Relaxed structures from a DFT study of Si on As's site at the As core of the 90° Shockley partial in AlAs (F-43m)

They can include metastable forms and reference structures, such as a clean host or a free molecule. Learned potentials proposed many of the starting structures, and made any amorphous part.

The defect in the dipole's cell (Al288As287Si, charge -1), relaxed in r2SCAN:
576
Lattice="19.6482 -19.728 0.0167 22.0094 19.728 -0.0284 0 0 16.0645" pbc="T T T"
Al 22.732 -16.022 0.012
As 15.679 -13.556 0.011
Al 18.007 -12.732 0.01
As 10.99 -10.261 0.023
As 17.979 -10.269 0.008
Al 20.304 -9.449 0.005
As 20.341 -6.987 0.006
Al 22.663 -6.16 0
Al 29.546 -6.209 0.011
Al 8.611 -6.121 0.017
As 36.283 -3.798 -0.004
As 8.518 -3.666 0.017
As 22.785 -3.696 0.006
As 29.596 -3.743 0.022
Al 3.813 -2.861 0.01
Al 18.214 -2.87 -0.001
Al 1.098 0.418 0.013
Al 7.931 0.404 0.037
As 35.472 2.834 0.012
As 21.201 2.875 -0.006
Al 23.531 3.714 -0.008
Al 37.796 3.709 -0.013
Al 16.69 3.755 -0.002
As 30.652 6.125 0.041
As 16.755 6.197 0.006
As 23.638 6.174 -0.001
Al 19.051 7.001 0
Al 25.966 6.992 0.005
Al 32.989 6.977 0.005
As 12.157 9.411 -0.007
As 19.066 9.453 0.006
As 26 9.457 0.001
Al 14.454 10.215 0.029
Al 21.365 10.284 -0.004
Al 28.327 10.284 0.012
As 21.322 12.744 -0.008
As 28.299 12.749 -0.005
Al 16.714 13.481 -0.001
Al 23.628 13.57 -0.011
As 23.512 16.029 -0.024
Al 18.884 16.828 -0.019
As 3.435 -0.415 0.072
Al 30.634 3.641 0.102
As 14.427 12.661 0.073
Al 31.914 -3.034 0.226
Al 13.98 0.612 0.25
As 32.473 -0.617 0.743
Al 11.654 0.604 1.359
As 34.774 -0.619 1.751
As 12.259 -3.575 1.858
As 28.849 -0.472 1.94
Al 24.379 0.428 1.931
As 10.97 2.929 1.92
As 16.976 -16.842 2.014
Al 19.29 -16.013 2.018
As 19.174 -13.556 2.016
As 26.066 -13.524 1.99
Al 14.478 -12.759 2.02
Al 21.488 -12.734 2.013
As 14.476 -10.277 2.014
As 21.454 -10.275 2.011
As 28.338 -10.276 1.995
Al 30.655 -9.524 2.008
Al 9.829 -9.395 2.035
Al 16.814 -9.447 2.017
Al 23.763 -9.445 2.009
As 30.641 -7.091 2.013
As 16.856 -6.978 2.021
As 23.792 -6.989 2.008
As 9.842 -6.903 2.023
Al 19.196 -6.16 2.014
Al 26.105 -6.182 2.001
Al 12.193 -6.058 1.953
As 5.031 -3.667 2.026
As 19.327 -3.697 2.02
As 26.196 -3.719 2
Al 35.146 -3.053 2.017
Al 21.667 -2.86 2.006
Al 28.508 -2.938 2.015
Al 14.703 -2.817 1.984
As 22.026 -0.409 1.987
Al 17.551 0.407 2.031
Al 39.317 0.432 1.97
As 4.227 2.872 1.999
As 17.772 2.868 2.006
As 24.698 2.881 1.992
Al 34.193 3.586 2.022
Al 20.074 3.704 2.007
Al 27.063 3.687 2.002
Al 6.491 3.757 1.962
Al 13.238 3.789 1.971
As 34.148 6.085 2.004
As 13.299 6.223 2.007
As 20.18 6.164 2.008
As 27.141 6.158 2.011
Al 8.716 7.013 1.956
Al 15.605 6.984 2.015
Al 22.488 7.001 2.007
As 15.613 9.428 2.032
As 22.522 9.464 2.007
As 29.515 9.454 2.022
Al 17.906 10.251 2.015
Al 24.838 10.294 2.007
As 17.867 12.704 2.016
As 24.81 12.758 2
Al 20.155 13.547 2.003
Al 27.131 13.598 2.005
As 20.04 16.007 1.99
Al 22.325 16.851 1.984
As 21.987 19.306 1.985
Al 32.931 -6.311 2.123
Al 7.358 -2.789 2.059
As 15.275 -0.424 2.062
Al 4.644 0.426 2.054
Al 29.486 6.968 2.052
As 7.023 -0.341 2.178
As 31.763 2.783 2.156
As 32.889 -3.873 2.268
Al 31.079 0.406 2.477
As 11.798 -0.389 3.675
Al 11.204 -2.759 3.928
As 38.112 -0.424 3.92
Al 27.706 0.416 3.896
Al 35.731 0.413 3.887
Al 9.867 3.784 3.949
As 20.442 -16.85 4.024
Al 22.745 -16.021 4.027
As 15.677 -13.565 4.023
As 22.631 -13.566 4.021
Al 18.006 -12.739 4.022
Al 24.931 -12.739 4.014
As 10.991 -10.273 4.035
As 17.981 -10.277 4.02
As 24.887 -10.289 4.015
Al 20.305 -9.454 4.019
Al 27.193 -9.492 4.008
Al 13.316 -9.399 4.015
As 27.186 -7.052 4.014
As 20.345 -6.993 4.017
As 13.337 -6.91 3.994
Al 29.505 -6.341 4.024
Al 22.664 -6.162 4.014
Al 15.698 -6.123 4.026
Al 8.684 -6.003 4.035
As 29.489 -3.921 4.009
As 36.283 -3.775 4.048
As 15.799 -3.656 4.035
As 22.786 -3.702 4.01
As 8.715 -3.488 4.039
Al 3.794 -2.87 4.024
Al 18.182 -2.852 4.023
Al 25.107 -2.88 4.004
As 3.443 -0.418 4.016
As 25.403 -0.42 3.975
Al 1.123 0.424 3.998
Al 14.096 0.387 4.037
Al 20.924 0.421 4.026
As 28.213 2.844 4.033
As 14.329 2.858 3.964
As 21.213 2.876 4.012
As 35.449 2.858 4.01
As 7.565 3.013 3.997
Al 16.626 3.683 4.006
Al 23.541 3.713 4.003
Al 37.792 3.7 3.987
As 16.725 6.142 4.02
As 9.859 6.229 3.959
As 23.65 6.178 4.011
Al 12.157 7.013 4.008
Al 19.026 6.97 4.015
Al 25.977 7.009 4.014
Al 32.989 6.963 4.019
As 12.15 9.449 4.017
As 19.055 9.427 4.018
As 26.022 9.481 4.012
Al 14.463 10.205 4.047
Al 21.354 10.269 4.015
Al 28.353 10.326 4.022
As 21.316 12.729 4.009
As 28.36 12.813 4.008
Al 16.718 13.495 4.032
Al 23.62 13.56 4.006
As 23.5 16.019 3.993
Al 18.878 16.849 3.986
As 18.582 -0.411 4.079
As 30.647 6.112 4.083
As 14.446 12.64 4.091
Al 30.621 3.627 4.152
Al 31.7 -3.051 4.273
Al 8.047 0.614 4.271
As 31.185 -0.628 4.804
Al 10.368 0.601 5.381
As 28.873 -0.619 5.779
As 34.802 -0.484 5.929
Al 39.298 0.421 5.937
As 10.981 2.933 5.935
As 16.956 -16.852 6.025
Al 19.278 -16.024 6.03
As 19.166 -13.564 6.032
As 26.064 -13.524 6.037
Al 14.512 -12.722 6.031
Al 21.481 -12.743 6.031
As 14.491 -10.251 6.019
As 21.446 -10.283 6.029
As 28.339 -10.276 6.019
Al 23.755 -9.456 6.023
Al 30.65 -9.503 6.044
Al 9.829 -9.399 6.043
Al 16.827 -9.439 6.027
As 16.869 -6.978 6.021
As 23.777 -7.003 6.025
As 9.841 -6.907 6.039
Al 19.205 -6.16 6.024
Al 26.09 -6.213 6.029
Al 12.19 -6.059 6.022
As 26.157 -3.76 6.021
As 5.008 -3.698 6.024
As 19.336 -3.703 6.017
As 12.249 -3.572 6.023
Al 28.471 -3.045 6.008
Al 35.121 -2.952 6.038
Al 21.674 -2.866 6.018
Al 7.322 -2.806 6.03
As 22.042 -0.418 6.025
Al 24.361 0.44 6.005
As 4.217 2.877 6.025
As 17.748 2.864 6.02
As 24.682 2.891 6.018
Al 13.27 3.72 5.979
Al 20.064 3.693 6.016
Al 27.033 3.713 6.017
Al 6.491 3.756 6.03
As 13.293 6.17 5.999
As 20.174 6.156 6.023
As 27.132 6.177 6.027
As 34.195 6.162 6.026
Al 8.719 7.007 5.98
Al 15.594 6.967 6.029
Al 22.485 6.99 6.019
As 22.518 9.453 6.021
As 29.51 9.469 6.036
Al 17.907 10.234 6.027
Al 24.834 10.281 6.02
As 17.877 12.685 6.027
As 24.8 12.742 6.013
Al 20.156 13.552 6.015
Al 27.119 13.575 6.011
As 20.042 16.016 5.995
Al 22.328 16.858 5.998
As 22.003 19.317 5.973
As 30.638 -7.066 6.057
Al 32.94 -6.303 6.112
Al 14.665 -2.795 6.063
As 6.749 -0.408 6.102
Al 4.476 0.416 6.063
Al 17.382 0.416 6.073
Al 34.271 3.695 6.053
Al 29.475 6.989 6.066
As 15.61 9.413 6.051
As 32.906 -3.862 6.203
As 14.996 -0.35 6.186
As 31.941 2.831 6.176
Al 32.586 0.445 6.499
As 10.222 -0.405 7.681
Al 10.838 -2.784 7.937
Al 27.946 0.43 7.916
Al 35.955 0.394 7.891
As 20.431 -16.853 8.041
Al 22.732 -16.022 8.044
As 15.678 -13.557 8.043
As 22.633 -13.56 8.039
Al 18.006 -12.733 8.043
Al 24.924 -12.698 8.032
As 17.978 -10.27 8.039
As 24.9 -10.249 8.033
Al 27.213 -9.451 8.029
Al 13.325 -9.425 8.032
Al 20.303 -9.449 8.038
As 13.368 -6.952 8.009
As 20.341 -6.987 8.037
As 27.233 -6.998 8.038
Al 22.663 -6.161 8.036
Al 8.611 -6.121 8.05
Al 15.719 -6.148 8.032
As 36.286 -3.801 8.018
As 15.853 -3.692 8.027
As 22.784 -3.697 8.025
As 29.594 -3.741 8.047
Al 3.813 -2.861 8.042
Al 18.214 -2.87 8.033
Al 25.11 -2.868 8.025
As 18.588 -0.428 8.026
As 25.563 -0.417 7.95
As 38.262 -0.435 7.975
Al 1.098 0.418 8.046
Al 20.907 0.421 8.015
As 35.471 2.831 8.043
As 7.628 2.877 8.01
As 21.201 2.875 8.028
As 28.243 2.873 8
As 14.407 3.01 8.015
Al 23.53 3.714 8.027
Al 37.795 3.708 8.018
Al 9.885 3.764 7.95
Al 16.69 3.755 8.031
As 9.855 6.206 7.981
As 16.755 6.197 8.04
As 23.638 6.174 8.032
Al 12.163 6.974 8.007
Al 19.051 7.001 8.034
Al 25.966 6.993 8.039
Al 32.989 6.976 8.038
As 12.157 9.409 8.017
As 19.066 9.453 8.039
As 26 9.457 8.034
Al 21.365 10.284 8.03
Al 28.327 10.284 8.045
As 21.322 12.744 8.025
As 28.299 12.749 8.027
Al 16.715 13.478 8.028
Al 23.628 13.57 8.022
As 23.512 16.029 8.009
Al 18.886 16.828 8.007
As 10.99 -10.262 8.055
Al 29.545 -6.208 8.068
As 8.518 -3.666 8.05
As 3.435 -0.415 8.103
Al 7.93 0.403 8.07
Al 30.636 3.637 8.135
As 30.652 6.122 8.071
Al 14.455 10.214 8.059
As 14.428 12.658 8.107
Al 31.913 -3.037 8.279
Al 13.98 0.612 8.283
As 32.47 -0.619 8.786
Al 11.654 0.604 9.391
As 34.776 -0.624 9.783
As 12.26 -3.575 9.89
As 16.974 -16.843 10.046
As 19.173 -13.557 10.048
As 26.065 -13.528 10.022
Al 21.486 -12.735 10.046
As 14.476 -10.277 10.046
As 21.452 -10.277 10.043
As 28.337 -10.282 10.03
Al 30.655 -9.529 10.035
Al 16.815 -9.447 10.049
Al 23.761 -9.445 10.044
As 30.642 -7.11 10.049
As 23.793 -6.99 10.04
Al 19.198 -6.16 10.047
Al 26.107 -6.176 10.049
Al 12.194 -6.058 9.985
As 26.194 -3.716 10.017
Al 35.15 -3.061 10.042
Al 21.677 -2.864 10.037
Al 14.705 -2.817 10.018
As 28.85 -0.465 9.961
As 22.031 -0.412 10.018
Al 24.385 0.423 9.969
Al 39.315 0.431 10.003
As 4.225 2.869 10.031
As 10.97 2.929 9.952
As 17.772 2.868 10.039
As 24.701 2.878 10.024
Al 20.075 3.703 10.041
Al 27.067 3.683 10.037
Al 6.49 3.754 9.995
Al 13.237 3.791 10.002
As 34.149 6.086 10.036
As 13.296 6.225 10.037
As 20.18 6.163 10.042
As 27.143 6.155 10.042
Al 8.715 7.01 9.988
Al 15.603 6.986 10.047
Al 22.488 7 10.041
As 22.521 9.463 10.04
Al 17.903 10.252 10.048
Al 24.838 10.293 10.041
As 17.864 12.706 10.049
As 24.809 12.758 10.033
Al 20.151 13.547 10.035
Al 27.13 13.597 10.037
As 20.037 16.007 10.02
Al 22.322 16.85 10.016
As 21.985 19.305 10.017
Al 19.288 -16.014 10.05
Al 14.478 -12.759 10.053
Al 9.829 -9.395 10.068
As 16.858 -6.978 10.053
As 9.842 -6.903 10.056
As 5.03 -3.667 10.059
As 19.333 -3.697 10.051
Al 28.526 -2.947 10.091
Al 7.357 -2.789 10.092
As 15.276 -0.423 10.096
Al 4.643 0.424 10.086
Al 17.552 0.407 10.065
Al 34.191 3.586 10.055
Al 29.487 6.966 10.084
As 15.609 9.429 10.065
As 29.515 9.453 10.054
Al 32.921 -6.306 10.154
As 7.022 -0.342 10.21
As 31.765 2.782 10.187
As 32.905 -3.875 10.305
Al 31.071 0.406 10.524
As 11.798 -0.388 11.708
Al 27.722 0.406 11.934
Al 35.728 0.412 11.919
Al 24.925 -12.747 12.046
As 24.88 -10.3 12.047
Al 27.182 -9.496 12.04
Al 13.317 -9.398 12.047
As 27.188 -7.072 12.046
As 20.346 -6.994 12.049
As 13.339 -6.909 12.026
Al 22.665 -6.162 12.046
Si 29.48 -3.932 12.028
As 22.794 -3.703 12.042
Al 25.123 -2.89 12.036
Al 11.204 -2.758 11.96
As 3.441 -0.42 12.049
As 25.414 -0.426 12.007
As 38.111 -0.424 11.953
Al 1.12 0.422 12.03
As 14.327 2.861 11.996
As 21.216 2.874 12.044
As 35.448 2.859 12.042
As 7.564 3.012 12.029
Al 16.625 3.685 12.038
Al 23.545 3.709 12.036
Al 37.79 3.7 12.02
Al 9.867 3.783 11.981
As 9.858 6.227 11.991
As 23.652 6.176 12.043
Al 12.156 7.013 12.04
Al 19.024 6.971 12.048
Al 25.98 7.004 12.047
As 12.147 9.446 12.049
As 26.023 9.478 12.045
Al 21.352 10.269 12.047
As 21.313 12.73 12.042
As 28.36 12.812 12.04
Al 23.618 13.56 12.038
As 23.497 16.018 12.026
Al 18.876 16.849 12.019
As 20.439 -16.853 12.056
Al 22.742 -16.026 12.059
As 15.677 -13.565 12.055
As 22.626 -13.572 12.053
Al 18.005 -12.739 12.054
As 10.992 -10.271 12.068
As 17.981 -10.277 12.052
Al 20.305 -9.454 12.051
Al 29.501 -6.295 12.052
Al 15.7 -6.122 12.058
Al 8.684 -6.003 12.067
As 36.283 -3.773 12.081
As 15.805 -3.656 12.068
As 8.715 -3.488 12.071
Al 3.792 -2.871 12.057
Al 18.19 -2.853 12.055
As 18.586 -0.411 12.112
Al 14.096 0.389 12.07
Al 20.929 0.418 12.059
As 28.217 2.841 12.066
As 16.722 6.144 12.052
As 30.649 6.114 12.115
Al 32.99 6.965 12.051
As 19.052 9.429 12.051
Al 14.457 10.21 12.08
Al 28.354 10.325 12.054
As 14.44 12.643 12.124
Al 16.71 13.497 12.065
Al 30.623 3.628 12.184
Al 31.647 -3.083 12.308
Al 8.046 0.613 12.303
As 31.191 -0.629 12.843
Al 10.368 0.602 13.413
As 28.879 -0.623 13.822
As 28.339 -10.28 14.048
Al 26.093 -6.203 14.044
Al 28.493 -3.071 13.991
As 34.802 -0.481 13.963
Al 24.369 0.434 14.034
Al 39.296 0.42 13.969
As 10.98 2.934 13.968
Al 13.269 3.723 14.013
Al 20.065 3.692 14.047
As 13.291 6.174 14.034
Al 8.717 7.006 14.012
Al 22.485 6.989 14.05
As 24.799 12.742 14.044
Al 20.153 13.552 14.048
Al 27.119 13.574 14.042
As 20.037 16.016 14.03
Al 22.325 16.857 14.032
As 22.001 19.316 14.006
As 16.954 -16.852 14.058
Al 19.276 -16.025 14.063
As 19.164 -13.565 14.065
As 26.063 -13.527 14.069
Al 14.514 -12.719 14.064
Al 21.48 -12.744 14.063
As 21.444 -10.285 14.061
As 14.493 -10.249 14.051
Al 23.753 -9.456 14.052
Al 30.65 -9.505 14.081
Al 9.83 -9.399 14.075
Al 16.829 -9.438 14.059
As 30.638 -7.08 14.082
As 16.871 -6.977 14.053
As 23.779 -7.003 14.057
As 9.841 -6.907 14.071
Al 32.927 -6.294 14.144
Al 19.207 -6.16 14.056
Al 12.191 -6.058 14.054
As 26.155 -3.753 14.067
As 5.007 -3.699 14.056
As 19.343 -3.703 14.052
As 12.251 -3.572 14.055
Al 21.684 -2.869 14.051
Al 35.123 -2.949 14.074
Al 7.321 -2.806 14.062
Al 14.666 -2.794 14.094
As 6.748 -0.409 14.135
As 22.047 -0.42 14.059
Al 4.474 0.414 14.095
Al 17.384 0.416 14.104
As 4.216 2.875 14.057
As 17.748 2.864 14.051
As 24.686 2.887 14.051
Al 27.039 3.707 14.051
Al 34.272 3.701 14.086
Al 6.49 3.754 14.062
As 20.174 6.156 14.054
As 27.134 6.173 14.061
As 34.198 6.167 14.059
Al 15.592 6.97 14.062
Al 29.476 6.989 14.098
As 15.606 9.416 14.084
As 22.518 9.452 14.052
As 29.511 9.469 14.068
Al 17.903 10.237 14.06
Al 24.834 10.28 14.052
As 17.873 12.688 14.06
As 32.917 -3.855 14.23
As 14.997 -0.349 14.217
As 31.944 2.845 14.212
Al 32.582 0.457 14.518
As 10.222 -0.405 15.713
Al 27.954 0.421 15.934
Al 35.956 0.396 15.92
As 13.368 -6.952 16.041
Al 10.838 -2.784 15.968
As 25.566 -0.416 15.988
As 38.262 -0.434 16.009
Al 20.908 0.421 16.044
As 7.629 2.878 16.043
As 28.245 2.867 16.041
As 14.407 3.01 16.047
Al 9.885 3.765 15.984
As 9.855 6.207 16.015
Al 12.163 6.975 16.046
As 20.432 -16.853 16.073
As 22.633 -13.56 16.071
Al 24.924 -12.698 16.062
As 24.9 -10.249 16.063
Al 13.326 -9.424 16.064
Al 27.213 -9.45 16.053
As 27.232 -6.997 16.061
Al 15.72 -6.147 16.064
As 15.853 -3.692 16.059
Al 25.111 -2.866 16.054
As 18.588 -0.428 16.057
